According to rVV10, a sheet of TaGaOCl4 (space group C2) (1 layer) has an E_form of -1.65 eV per atom.
According to PBEsol, a neutral Nb-on-Ti antisite (NbTi) in Ti2NbAl9 (space group I4/mmm) (48-atom cell, from the pure elements) has a defect formation energy of -0.08 eV.
According to r2SCAN, a (11-20)-oriented surface of Ba5Sr2Au2 (space group P-3m1) (8.9 Å film) has an average nearest-neighbor distance of 3.676 angstrom, a height difference between the highest and lowest nuclei in the film of 7.053 angstrom and a shortest nearest-neighbor distance of 3.189 angstrom.
At the HSE06 level, a neutral Al vacancy in ZrRuAl (space group P31m) (27-atom cell) shows a density of states within about 0.4 eV of the Fermi energy of 0.525 states/eV per atom.
At the r2SCAN level, the neutral Si vacancy (VSi) in RuAl6Si2 (space group P31m) (27-atom cell) shows an average outward displacement of the defect's nearest neighbors of -0.002 angstrom and a largest displacement magnitude among host-lattice atoms of 0.143 angstrom.
According to optB88-vdW, a neutral Au vacancy (8-fold site) in Sr2Au3Ga4Bi (space group P-4m2) (30-atom cell, from the pure elements) (remark: doubtful: it includes the strain energy of another functional's geometry) has a defect formation energy of 0.69 eV.
At the PET-OMAD-S (machine-learned potential) level, V5Al3 (space group I4/mmm) shows a volume per atom of 13.7 Å³/atom.
According to PBEsol, the (110) surface of VRu3Si2 (space group P4/mmm) (4.1 Å film) has a work function of 4.93 eV.
According to TPSS, a neutral Sr vacancy in SrNiH6 (space group R-3m) (32-atom cell, from the pure elements) (remark: doubtful: it includes the strain energy of another functional's geometry) has a defect formation energy of 8.67 eV.
According to TM, Ge substituting for Sn in MgPbSnS3 (space group P3m1) (1 in 4) (remark: doubtful: it includes the strain energy of another functional's geometry) has a substitution energy E_sub of 0.58 eV.
At the PBEsol level, the (100) surface of RuWO5 (space group Pmma) (7.7 Å film) shows a work function of 4.63 eV.
According to HSE12s, a sheet of At2Br (remark: doubtful: it relaxed to a cell whose proportions differ from the given one's by over 8%) has a calculated largest Eg near the Fermi energy of 2.281 eV and a calculated HOMO-LUMO energy gap ΔEHL of 2.281 eV.
At the PBEsol level, the neutral Se vacancy (VSe) in Na2Fe2OSe2 (space group I4/mmm) (35-atom cell) shows an average outward displacement of the defect's nearest neighbors of 0.086 angstrom and a largest displacement magnitude among host-lattice atoms of 0.150 angstrom.
At the PET-OMat-S (machine-learned potential) level, the neutral Ge vacancy (VGe) (site 4 of 7) in ordered Ge0.875Si0.125 (space group Pm) (32-atom cell, Si-rich) shows a defect formation energy of 2.56 eV.
At the PBEsol level, Nb2WSi2 (space group P4/mbm) shows a volume per atom of 15.1 Å³/atom.
At the r2SCAN level, Cd4Zn4SeO7 (space group R3m) (far pair) shows a binding energy Eb of the defect pair (negative for attraction) of -0.982 eV.
According to r²SCAN+D3(BJ), a Hg atom occupying a B lattice site (HgB) in RbZn2BO3Cl2 (space group R32) (1 in 4) has a net spin magnetisation per cell of 1 Bohr magnetons and a max. atomic spin moment ms of 0.468 Bohr magnetons.
At the PBEsol level, Cu2ZnGeS2Se2 (space group P1) shows a volume per atom of 19.7 Å³/atom.
At the PET-OMat-S (machine-learned potential) level, Ga2AlP3 (space group C2) shows a volume per atom of 20.9 Å³/atom.
According to HSE06, CuAgMoTe4 (space group P222) has a calculated band gap Eg of 0.56 eV.
According to r2SCAN, Y2CuTe (space group P2_1/m) has a lattice constant a of 4.096 angstrom, a cell length b of 4.379 angstrom and a unit cell dimension c of 11.58 angstrom.
At the vdW-DF2 level, a (0001)-oriented surface of AuAl (space group P6_3/mcm) (9.5 Å film) shows a calculated band gap Eg of 0.00 eV. In experiments on bulk AuAl (phase not stated), the band gap is 0 eV (metallic, no gap).
At the PBEsol level, a (11-20)-oriented surface of CoPbO6At (space group P312) (5.2 Å film) shows an ionization potential (IP) of 5.53 eV.
At the PBEsol level, a Br atom occupying a Te lattice site (BrTe) (site 3 of 3) in a sheet of HfZr2Se3Te3 (1 in 9) (remark: doubtful) shows a density of states within about 0.4 eV of the Fermi energy of 0.258 states/eV per atom.
According to PBEsol, a Si atom occupying a P lattice site (SiP) (site 2 of 3) in In6N2P3Sb (space group Pm) (1 in 6) has a density of states within about 0.4 eV of the Fermi energy of 0.196 states/eV per atom.
According to r²SCAN+rVV10, a (010)-oriented surface of CoPTe (space group P2_1/c) (8.7 Å film) has a work function of 4.93 eV.
According to HSE06, a P atom occupying an O lattice site (P_O) (site 2 of 2) in trirutile Ta2VO6 (1 in 24) (remark: not the ground state) has a calculated HOMO-LUMO energy gap ΔEHL of 1.434 eV, a net spin magnetisation per cell of 11 Bohr magnetons and a max. atomic spin moment ms of 2.358 Bohr magnetons.
At the HSE06 level, a neutral Ga-on-Sc antisite (GaSc) in Sc2CuGa2 (space group P4/mbm) (30-atom cell) shows a density of states within about 0.4 eV of the Fermi energy of 0.467 states/eV per atom.
According to r2SCAN, Ga3PAs2 (space group Cmc2_1) has a volume per atom of 21.9 Å³/atom.
At the PBEsol level, the (11-20) surface of HfNiP (space group P63/mmc) (7.4 Å film) shows a density of states within about 0.2 eV of the Fermi energy of 0.658 states/eV per atom.
According to PBEsol+SOC, ZrTaCo4 (space group F-43m) (remark: doubtful: the average over energy may be far from the value at the Fermi level itself, and can even change the other way) has a density of states within about 0.4 eV of the Fermi energy of 1.339 states/eV per atom.
According to r2SCAN, K2AsPH2 (space group P1) (remark: doubtful: it includes the strain energy of another functional's geometry) has a mixing enthalpy with respect to P1 KPH and P1 KAsH of 5.690 meV/atom.